## ZnPtPd2 in P4/mmm
PET-OMAD-S (machine-learned potential) results
heat of formation: -0.32 eV/atom

## Ti3VC2 in R-3m
N12 results
heat of formation: -0.61 eV/atom

## MgY2ScO in P4/mmm
SevenNet-0 (machine-learned potential) results
heat of formation: -1.28 eV/atom

## Cs2ZnSi in Cmcm
MS-B86bl results
heat of formation: 0.06 eV/atom

## ScSb3SeTe5 in R3m
rVV10 results
heat of formation: -0.42 eV/atom

## monoclinic barium bismuthate in C2/m
MS2 results
remark: doubtful: it includes the strain energy of another functional's geometry
heat of formation: -2.01 eV/atom

## Ta4W3Al in Pmmm
HSE06 results
heat of formation: -0.16 eV/atom

## SrHgSi in P6_3/mmc
vdW-DF-cx results
heat of formation: -0.46 eV/atom

## B5N4Sb in Imm2
r2SCAN results
heat of formation: -0.28 eV/atom

## ordered Pt2Ge0.5Si0.5 in P4/mmm
PET-OMat-S (machine-learned potential) results
heat of formation: -0.56 eV/atom

## Ba3Mg2Cu2P4 in P-3m1
LDA results
remark: doubtful: it includes the strain energy of another functional's geometry
heat of formation: -0.85 eV/atom

## SrCaF2Br2 in P-1
LDA results
remark: doubtful: it includes the strain energy of another functional's geometry
heat of formation: -3.25 eV/atom

## La2GaSbTe6 in Cm
LDA results
heat of formation: -0.74 eV/atom

## In2SSe2 in C2/m
r2SCAN+D3(BJ) results
heat of formation: -0.72 eV/atom

## BeZn3SeTe3 in Amm2
r2SCAN+D4 results
heat of formation: -0.59 eV/atom

## CoPt2Ni in P2/m
SevenNet-l3i5 (machine-learned potential) results
heat of formation: -0.04 eV/atom

## AgInAt4 in I-4
LDA results
heat of formation: -0.43 eV/atom

## Sc2InAlN4 in P3m1
LDA+SOC results
heat of formation: -1.38 eV/atom

## NaAgAsCl6 in C2
PBEsol results
heat of formation: -0.84 eV/atom

## Nb4N2PAs in P-6m2
r2SCAN results
heat of formation: -0.93 eV/atom

## SrBiSe3 in C2/m
LDA results
heat of formation: -0.98 eV/atom

## KNa2As in R3m
OFR2 results
heat of formation: -0.40 eV/atom

## MoRhPt2Al4 in P4mm
HSE06 results
heat of formation: -0.86 eV/atom

## K2SCl4IBr in I4
SOGGA results
remark: doubtful: it includes the strain energy of another functional's geometry
heat of formation: -0.97 eV/atom

## MgGaAlSe2STe in P1
HSE06 results
heat of formation: -0.96 eV/atom

## Ag2ZnGeTe4 in I-4
PET-OMat-S (machine-learned potential) results
heat of formation: -0.20 eV/atom

## Nb3In in Cmcm
HSE06 results
remark: doubtful: it includes the strain energy of another functional's geometry
heat of formation: -0.09 eV/atom

## Mg4ZnCd3Hg4 in P-43m
LDA results
heat of formation: -0.08 eV/atom

## LaAl3C3 in P6_3/mmc
r2SCAN results
heat of formation: -0.33 eV/atom

## Au3Al in P63/mmc
PBEsol results
heat of formation: -0.24 eV/atom

## CdTlAs3O6 in R3
r2SCAN+rVV10 results
heat of formation: -1.18 eV/atom

## Tl3SCl in C2/m
LDA results
remark: doubtful: it includes the strain energy of another functional's geometry
heat of formation: -0.55 eV/atom